Computed values

We ran ωB97X-D3(BJ) on the transition state of the gas-phase oxidative addition Ru(dmbd)(CO)2 + HF → RuH(dmbd)F(CO)2 (singlet path; dmbd: 2,3-dimethylbutadiene) and found that its breaking fluorine–hydrogen bond distance is 1.43 Å, its Mayer bond order of the scissile fluorine–hydrogen bond is 0.24, its incipient Ru–F bond distance is 2.15 Å, its Mayer bond order of the developing ruthenium–fluorine bond is 0.45, its incipient Ru–H bond distance is 1.60 Å and its Mayer bond order of the developing ruthenium–hydrogen bond is 0.60.
We ran rev-vdW-DF2 on an ordered monolayer of the alcohol C10H5F17O (R-OH → RO* + ½ H2, R = 1H,1H,2H,2H-perfluorodecyl) on clean Ta(110) (molecules packed at 2.61 per nm², 1 to a cell) (remark: this kind of calculation missed its lab check) and found that its monolayer height, measured from the uncoated surface's highest atom to the molecules' highest atom with H omitted is 11.1 Å.
When an interfacial Ge dangling bond (Si₂Ge back-bonds) at SiO₂ on unstrained Si₀.₅Ge₀.₅(001) (1.4 Å into the Si0.5Ge0.5 from interface 1, total charge +1, reaction: Ge-H + H on an anion → bare Ge + H2) is calculated with HSE06 + transition-state theory with a kT/h prefactor (remark: one path at one site in one model; this method missed its lab check), the log10 k_r (s⁻¹, ZPE-corrected, T = 125 °C) is 8.3 and the log10 k_r (s⁻¹, ZPE-corrected, T = 400 °C) is 10.4.
When the point defect Os_Ru in ruthenium monosilicide (Pm3̄m) (rich limits from the elemental reference phases or the onset of spontaneous vacancy formation, neglecting secondary compound phases) is calculated with PBEsol on r²SCAN geometries (remark: not checked against measurements), the Os impurity formation energy in the Ru-rich limit, referenced to bulk Os is 0.11 eV and the Os impurity formation energy in the Si-rich limit, referenced to bulk Os is -0.81 eV.
When the point defect Ce_Ga in ordered Ga₀.₂₅Al₀.₇₅P (P4̄3m) (ordered phase of the alloy) is calculated with r²SCAN with HSE06 band edges (remark: not checked against measurements), the zero-phonon transition energy for electron capture by the q = +1 defect is 1.74 eV, the d_FC (electron capture, initial charge state +1) is 0.19 eV, the mean phonon energy of the q → q − 1 electron-capture transition with q = +1 is 44 meV, the Huang–Rhys factor S (lower bound, electron capture, q = +1) is 4.3, the classical activation energy for non-radiative electron capture by a centre of charge +1 is 3.17 eV and the 300 K emission peak width (FWHM) for capture of a CBM electron by the +1 charge state is 0.26 eV.
When N-on-O substitutional defect near the amorphous HfO₂/amorphous InGaZn₄O₇ heterointerface (0.8 Å into the amorphous InGaZn4O7 from interface 2, at a site bonded to 1 Hf + 1 In + 2 Zn, Fermi level at the VBM of amorphous InGaZn4O7, against N2 molecules and O2 molecules) is calculated with r2SCAN meta-GGA (remark: one site in one model; includes a wider rearrangement of the stack; not converged with the cell's size; not checked against measurements), the formation energy of the defect with charge q = +4 is -0.37 eV, the formation energy of the defect with charge q = +3 is 1.00 eV and the formation energy of the defect with charge q = +2 is 2.06 eV.
When a Zn atom (neighbours O at 1.91, 1.93 and 2.00 Å; nearest metal Zn at 2.78 Å; 2.27 Å from the defect) at an O vacancy holding one H (charge 0; as H on metal; the missing O was bonded to 1 In and 2 Zn; nearest metals Zn at 1.6 Å, In at 2.1 Å, Zn at 2.3 Å, In at 2.9 Å and Zn at 3.4 Å) in amorphous In-Zn oxide (In:Zn = 1:1) is calculated with HSE06 on r²SCAN geometries (remark: a learned potential made the glass; this form is never the stable one in HSE06), the spin-up minus spin-down s-electron count in the atomic PAW sphere is 0.024 electrons, the p spin population ρ_p inside the atom's PAW sphere is 0.037 electrons and the d spin density integrated over the atom's PAW sphere is 0.014 electrons.
When the reaction Hf-O + HCl → Hf-Cl + H-O of one molecule with one Hf-O bond in amorphous-phase Hf₂Si₂O₅N₂ (at one 2.02 Å bond picked for a low transition state, with the attacked Hf bonded to 3 O and 2 N, and the leaving O to 1 Si and 1 Hf at an angle of 104° to the bond) is calculated with rev-vdW-DF2 on r²SCAN+rVV10 geometries (remark: barely checked against measurements; a learned potential made the glass; probably about 0.2 eV too low, to judge by coupled cluster on molecules; the search is unsure in glasses with a metal; the attacked bond doesn't fully break), the transition-state energy relative to the gas-phase molecule and pristine glass is 0.36 eV and the energy barrier relative to the most stable pre-reaction complex at the bond is 0.08 eV.
When a Si atom (in C3H9Si; bonded to 3 C, and to O of the surface) of reacted SiMe3Cl (split into C3H9Si (on O) and Cl (on Al)) on hydroxylated α-Al2O3(0001), with 5.1 terminal OH and 5.1 bridging OH per nm² (coverage 0.73 per nm²) is calculated with PBEsol ΔSCF on r²SCAN+rVV10 geometries (remark: not checked against measurements; other products may be lower), the core-level shift (CLS) of Si 2p3/2 relative to the Si atom with 3 C and one Cl as nearest neighbors in the free Me3SiCl molecule is 0.39 eV.
We ran HSE06 hybrid DFT on the Zn_Sn–Hᵢ center in rutile tin dioxide (P4₂/mnm) (charge 0, spin 1/2, about C1 symmetry, nucleus: Zn with 4 O at 1.95 to 2.18 Å, part of the defect, 2.35 Å from the atom with the most spin) (remark: the isotropic part lacks core polarization) and found that its ⁶⁷Zn HFC tensor eigenvalue of least magnitude is -3.11 MHz, its ⁶⁷Zn principal hyperfine coupling constant (intermediate in magnitude) is -3.49 MHz and its ⁶⁷Zn HFC tensor eigenvalue of greatest magnitude is -3.78 MHz.
When Bi migration by the vacancy mechanism in Mo3Al (Pm-3n) (on Mo's site, paired with a vacancy of Mo, rich limits set by the pure elements or spontaneous vacancies, ignoring other compounds) is calculated with r2SCAN meta-GGA (remark: this method missed its lab check; an upper bound; diffusion in real samples may be far faster), the diffusion activation energy at the equilibrium vacancy concentration under Mo-rich conditions is 5.44 eV and the diffusion activation energy at the equilibrium vacancy concentration under Al-rich conditions is 5.10 eV.
We ran r²SCAN + harmonic transition-state theory on V_O near the nitrided SiO₂/polar-face 4H-SiC interface (0.6 Å into the amorphous SiO2 from interface 2, the C face, (000-1), of 4H-SiC against nitrided SiO2, total charge 0, reaction: Si-C + H2O → Si-OH + H-C) (remark: one path at one site in one model; an end point may not be fully relaxed; may include a change elsewhere in the stack; only H's modes are counted; no tunnelling; not checked against measurements) and found that its reverse H/D kinetic isotope effect at 125 °C is 1.4 and its reverse H/D kinetic isotope effect at 400 °C is 1.4.